First-principles data

r2SCAN gives Mg6MnN5 [#193] a mean Bader basin volume (Mg) of 5.4 Å³, a mean Bader basin volume (Mn) of 17.1 Å³ and a mean Bader basin volume (N) of 19.4 Å³.
r2SCAN gives FePt2Zr [#123] a theoretical band gap with spin-orbit coupling of 0.00 eV.
r2SCAN+U+rVV10 gives C14H28CoN2O12 [P-1] a formation energy of -0.6 eV/atom.
r2SCAN+rVV10 predicts that Bi2CsCuS4 [#36] has an electrons per atom (filled shells, Cs 5p) of 6.0, a band centre from the valence band top (filled shells, Cs 5p) of -8.40 eV, an electrons per atom (filled shells, Bi 6s) of 1.9, a band centre from the valence band top (filled shells, Bi 6s) of -10.68 eV, an electrons per atom (filled shells, Bi 6p) of 2.2 and an electrons per atom (filled shells, Cu 3d) of 9.7.